First-principles data

r²SCAN+rVV10 predicts that a shorted capacitor of tetragonal (P4mm) BaTiO3 (001) between RuO2-ended SrRuO3(001) electrodes (17 cation planes thick, ending in BaO, cubic perovskite SrRuO3 strained to fit the film, abrupt single-domain model, with La in place of all the outermost cations at its top interface, polarized away from the top interface, planes counted from the interface that the polarization points away from) (remark: not checked against measurements) has an out-of-plane polar cation–anion displacement in cation layer 13 of 0.11 Å, an out-of-plane polar cation–anion displacement in cation layer 14 of 0.13 Å, an out-of-plane polar cation–anion displacement in cation layer 15 of 0.11 Å, an out-of-plane polar cation–anion displacement in cation layer 16 of 0.12 Å and an out-of-plane polar cation–anion displacement in cation layer 17 of 0.14 Å.